Simulation summary

Compound	System	Method	Remark	Reaction energy E_rxn, non-interacting separate adsorbates [eV]
the reaction HCOOH* → CHOH* + O* on Mo(110) precovered with 7.1 F per nm²	1.12 nm² cell	optB88-vdW//rev-vdW-DF2	not checked against measurements; the layer rearranges into a higher form than its reference, and a lower one may exist	-0.66
reaction cymene* → cyclo[C(CH(CH2)(CH3))CHCHC(CH3)CHCH]* + H* on Ru(10-15)	cymene: p-cymene	RPBE//rev-vdW-DF2	not checked against measurements	-0.42